Ge2C (I41/amd), (110) surface, 3.7 Å film by rMS-RPBEl → theoretical bandgap 0.00 eV
YbLuO2Cl2 (#10) by HSE06+D3(BJ) (remark: 4f levels left out) → theoretical bandgap 6.05 eV
WReTe4 (#2) by HSE06+D3(BJ) → theoretical bandgap 0.00 eV
Nb2TaW6 (#12) by r²SCAN-L → theoretical bandgap 0.00 eV
CsRbPb2Bi2 (#44) by HSE → theoretical bandgap 0.93 eV
SrPt2CuSi2 (P-3m1) by r²SCAN+SOC → theoretical bandgap 0.00 eV
Co4Cu, (110) film, about 12 Å thick ({210} on the underlying cubic axes), with Pt for the outermost Co by HSE → theoretical bandgap 0.00 eV
W2IrRh (#123), (110) facet, film 3.9 angstroms in thickness by r²SCAN → theoretical bandgap 0.00 eV